hexagonal Ta₆SiC₂ (space group P-6, no. 174)
functional: DFT (r2SCAN)
density: 14.79 g/cm³
mean distance to the nearest neighbour: 2.384 Å
lattice constant a: 6.833 Å
lattice constant c: 3.160 Å
mean distance from the Ta site to its 2 nearest neighbours: 2.356 Å